First-principles data

F6 Ni1 Sn1 (R$\bar{3}$, rhombohedral) (uniaxial strain ε = -3% along [0001]) was studied in r2SCAN-L, where its theoretical band gap equals 2.53 eV.
NiAuSn (I4/mmm) was studied in LDA, where its density of states within about 0.2 eV of the Fermi level equals 0.637 states/eV per atom.
Within PBEsol, Ag2 Mg1 S4 Sn1 (P$\bar{4}$2m, tetragonal) (remark: without LO-TO splitting) is found to have a top optical phonon of 340 cm-1.
Co3 Ge2 Zn1 (P6/mmm, hexagonal) was studied in r2SCAN+rVV10 (remark: doubtful: it includes the strain energy of another functional's geometry), where its energy of formation equals -0.05 eV/atom.